Task: estimate the AM05 result for a neutral Rh-on-Sc antisite in Sc3RhIn3Sn2 in P31m (27-atom simulation cell).
Answer: density of states within about 0.4 eV of the Fermi level 0.446 states/eV per atom